| crystal | symmetry | case | method | remark | CQ(⁹¹Zr) [MHz] | ηQ | local spin population from Voronoi analysis [electrons] | s-projected spin magnetization within the atom's PAW sphere [electrons] | spin-up minus spin-down p occupation in the atom's PAW sphere [electrons] | d-orbital spin population in the atom's PAW sphere [electrons] |
|---|---|---|---|---|---|---|---|---|---|---|
| monoclinic ZrO2 | P21/c | La on Zr's site next to Sc on Zr's site, charge -1, spin 1/2, about C1 symmetry, nucleus: Zr with 7 O at 2.02 to 2.37 Å, 2.09 Å from the atom with the most spin | HSE | this charge is never the stable one | -44.0 | 0.21 | -0.018 | -0.003 | -0.001 | -0.014 |